{"compound": "Hf2Zn3Al", "space_group": "Pmm2, No. 25", "method": "r2SCAN", "average interband dielectric loss factor ε″ over the 800–2500 nm band": 25}
{"compound": "SrAu3", "space_group": "Pnma", "method": "r2SCAN", "average interband dielectric loss factor ε″ over the 800–2500 nm band": 28}
{"compound": "Ti4ZnGa3", "space_group": "Fmmm, No. 69", "method": "r2SCAN", "average interband dielectric loss factor ε″ over the 800–2500 nm band": 27}
{"compound": "Pd3Pt2Ga2", "space_group": "C2/m", "method": "r2SCAN", "average interband dielectric loss factor ε″ over the 800–2500 nm band": 32}
{"compound": "V2GaC", "space_group": "R3m", "method": "r2SCAN", "average interband dielectric loss factor ε″ over the 800–2500 nm band": 24}
{"compound": "AgCuSn2S4", "space_group": "Fmm2, No. 42", "method": "r2SCAN", "average interband dielectric loss factor ε″ over the 800–2500 nm band": 4.5}
{"compound": "LaNiPdSnSb", "space_group": "P4/nmm, No. 129", "method": "r2SCAN", "average interband dielectric loss factor ε″ over the 800–2500 nm band": 23}
{"compound": "HfSi2", "space_group": "Fddd, No. 70", "method": "r2SCAN", "average interband dielectric loss factor ε″ over the 800–2500 nm band": 21}
{"compound": "NiPtZn3Sn2", "space_group": "P63/mmc, No. 194", "method": "r2SCAN", "average interband dielectric loss factor ε″ over the 800–2500 nm band": 22}
{"compound": "Ti2Ni2Ir2ZnAl", "space_group": "P-4m2, No. 115", "method": "r2SCAN", "average interband dielectric loss factor ε″ over the 800–2500 nm band": 24}
{"compound": "Ba2Pt6GaSi", "space_group": "R-3m, No. 166", "method": "r2SCAN", "average interband dielectric loss factor ε″ over the 800–2500 nm band": 27}
{"compound": "Gd2Ag", "space_group": "I4/mmm, No. 139", "method": "r2SCAN", "average interband dielectric loss factor ε″ over the 800–2500 nm band": 24}
{"compound": "Pt2TaGa", "space_group": "P4/mmm, No. 123", "method": "r2SCAN", "average interband dielectric loss factor ε″ over the 800–2500 nm band": 34}
{"compound": "YIr2B2", "space_group": "Fddd, No. 70", "method": "r2SCAN", "average interband dielectric loss factor ε″ over the 800–2500 nm band": 18}
{"compound": "beta-LiSn", "method": "r2SCAN", "average interband dielectric loss factor ε″ over the 800–2500 nm band": 36}
{"compound": "CaCr4O8", "space_group": "R-3m, No. 166", "method": "r²SCAN+U", "average interband dielectric loss factor ε″ over the 800–2500 nm band": 2.6}